formula  case  functional  remark  activation energy E$_{a}$ with respect to the adsorbed reactant state [eV]  transition-state energy relative to the separated reactants [eV]  energy barrier for the back reaction from the adsorbed product complex [eV]  overall activation energy (maximum energy rise from any state to any later state, desorption included) [eV]
hydroxylated α-quartz SiO$_{2}$(0001) (9.7 geminal silanols/nm²)  etch step (*O)2SiF(OH) + HF(g) + H2O(g) → (*O)2SiF2 + H2O(g) + H2O(g) (HF replacing OH, with H2O as the proton's relay), 1.44 nm² cell  HSE06-D3(BJ)//r2SCAN+rVV10 with a ωB97M-V cluster correction  r2SCAN+rVV10 missed its lab check on barriers  0.97  0.00  0.95  1.08